Simulation summary

Calculations on MnFeSiN3 [Cc] with r²SCANh yield a r²SCANh bandgap Eg of 1.88 eV and an Eg,dir − Eg (r2SCANh) of 0.01 eV.
With r²SCANh, we obtain for Na2NiFeO4 [P-1] a r²SCANh bandgap Eg of 1.58 eV and an Eg,dir − Eg (r2SCANh) of 0.17 eV.
Calculations on manganese titanate (MnTiO3) [R3c] with r²SCANh yield a r²SCANh bandgap Eg of 2.67 eV and an Eg,dir − Eg (r2SCANh) of 0.02 eV.
With r²SCANh, we obtain for Mn2FeTaO6 [P1] a r²SCANh bandgap Eg of 1.49 eV and an Eg,dir − Eg (r2SCANh) of 0.02 eV.
In experiments on MnO2 (β, P42/mnm), the band gap is 0.26 eV. With r²SCANh, we obtain for γ-MnO2 [C2/m] a r²SCANh bandgap Eg of 1.91 eV and an Eg,dir − Eg (r2SCANh) of 0.26 eV.
Calculations on La2V2O3Se2 [I4/mmm] with r²SCANh yield a r²SCANh bandgap Eg of 1.37 eV and an Eg,dir − Eg (r2SCANh) of 0.80 eV.
Calculations on CoMnO3 [R-3] with r²SCANh yield a r²SCANh bandgap Eg of 1.76 eV and an Eg,dir − Eg (r2SCANh) of 0.03 eV.
With r²SCANh, we obtain for CrMnAs [R-3m] a r²SCANh bandgap Eg of 0.98 eV and an Eg,dir − Eg (r2SCANh) of 0.16 eV.
Calculations on SrCaFe2O4 [I-42m] with r²SCANh yield a r²SCANh bandgap Eg of 1.99 eV and an Eg,dir − Eg (r2SCANh) of 0.10 eV.
Calculations on NaCoRuCl6 [P312] with r²SCANh yield a r²SCANh bandgap Eg of 1.63 eV and an Eg,dir − Eg (r2SCANh) of 0.01 eV.
Calculations on Cs2MgCrCl6 [C2/m] with r²SCANh yield a r²SCANh bandgap Eg of 2.50 eV and an Eg,dir − Eg (r2SCANh) of 0.02 eV.
Calculations on AlCrO3 [R3c] with r²SCANh yield a r²SCANh bandgap Eg of 4.21 eV and an Eg,dir − Eg (r2SCANh) of 0.03 eV.